First-principles data

[VASP (PBE, initial state)] Si–Si dimer with H3C on the left atom and F on the right: Si 2p XPS shift of the right-hand atom = 0.79 eV
[Quantum ESPRESSO (PBE, equivalent core)] H2N–Si–CH2–Si–Cl dimers: Si 2p XPS shift of the right-hand atom = 0.85 eV